Simulation summary

crystal; symmetry; case; method; remark; result
interstitial Ni in amorphous GeO2; -; in the -1 charge state, mean over the most stable site of each cell; r2SCAN meta-GGA; "a learned potential made the glass; charge or spin leaves the guest in some cells"; "Bader charge of Ni 0.95 e; total spin magnetic moment 1 μ_B"
rhodium aluminide (RhAl); Pm-3m, No. 221; Ni-on-Al substitution (Ni_{Al}); r2SCAN meta-GGA; -; "Bader charge on Ni 0.11 e; Ni site moment, m(Ni) 0.72 μ_B; defect relaxation volume -2.1 Å³; shortest nickel-rhodium distance 2.60 Å; shortest nickel-aluminum distance 2.93 Å"